Simulation summary

* Zr3FeRh2 [#123]: r²SCAN second-order elastic constant C11 211 GPa, second-order elastic constant C12 139 GPa, second-order elastic constant C13 112 GPa, second-order elastic constant C33 229 GPa, second-order elastic constant C44 40.1 GPa, second-order elastic constant C66 46.6 GPa